Simulation summary

tetragonal Na-Pt-In compound NaPtIn<sub>5</sub> (space group P4/mmm); DFT-r2SCAN; unscreened plasma energy of free electrons: 6.15 eV; lowest plasmon: 11.88 eV; plasmonic quality −ε1/ε2 at 633 nm: 0.88; sunlight absorbed by an opaque piece: 25 %; daylight through a 10 nm film: 19 %; width of hyperbolic range: 0.00 eV
triclinic C<sub>14</sub>H<sub>15</sub>NO<sub>5</sub> (space group P-1); r2SCAN+rVV10; nearest neighbours (H–N): 1.03 Å; nearest neighbours (C–H): 1.08 Å; nearest neighbours (C–O): 1.21 Å; nearest neighbours (C–C): 1.39 Å
Rh2Si (space group Pnma); DFT-r2SCAN; unscreened plasma energy of free electrons: 3.17 eV; least unscreened plasma energy over polarisations: 2.89 eV; plasmonic quality −ε1/ε2 at 633 nm: 0.15; sunlight absorbed by an opaque piece: 39 %; daylight through a 10 nm film: 23 %; mean interband ε2 from 800 to 2500 nm: 44
tetragonal Zr<sub>2</sub>Ni<sub>2</sub>IrPtAl<sub>2</sub> (space group P-4m2); DFT-r2SCAN; electrons per atom (filled shells, Zr 4d): 3.1; band centre from the Fermi level (filled shells, Zr 4d): -3.32 eV; electrons per atom (filled shells, Ni 3d): 8.8; band centre from the Fermi level (filled shells, Ni 3d): -2.20 eV; electrons per atom (filled shells, Ir 5d): 8.0; band centre from the Fermi level (filled shells, Ir 5d): -3.50 eV
monoclinic KCeCuCl<sub>6</sub> (potassium cerium copper chloride) (space group C2/c); r2SCAN+rVV10; states at the Fermi level: 1.08 per eV per atom
monoclinic Cu<sub>4</sub>FeGe<sub>2</sub>S<sub>7</sub> (space group C2); r2SCAN shifted to the HSE06 gap; refractive index at long wavelengths: 2.92; electronic permittivity: 8.55; refractive index at 589 nm: 3.88; birefringence at long wavelengths: 0.066; birefringence at 589 nm: 0.310; onset of direct absorption at 1 per μm: 1.92 eV
scheelite-type NH<sub>4</sub>ReO<sub>4</sub>; r2SCAN+rVV10; electron mass (in the ab plane): 2.5 m_e; electron mass (along c): 8.9 m_e
tetragonal Ca-Au-Ga compound CaAuGa<sub>3</sub> (space group I4mm); DFT-r2SCAN; interband ε2 (3 eV): 17; interband ε2 (5 eV): 5.0